First-principles data

crystal & case & theory & μ at 0.9 Å separation [D] & μ at 1 Å separation [D] & μ at 1.1 Å separation [D] & μ at 1.2 Å separation [D] & μ at 1.3 Å separation [D] & μ at 1.4 Å separation [D] \\
\hline
technetium–bismuth neutral-atom pair in isolation & lowest state identified, negative values mean the bismuth end is negative & scalar-relativistic r2SCAN & 2.89 & 0.93 & 0.75 & 0.76 & 1.58 & 1.12 \\